Al<sub>3</sub>Nb (I4/mmm, no. 139), random substitution of niobium by aluminum, D0_22 phase, defects on 25% of Nb sites, or 6.2 per 100 total sites by r2SCAN on PBEsol geometries => N(E<sub>F</sub>) 0.27 states/(eV atom)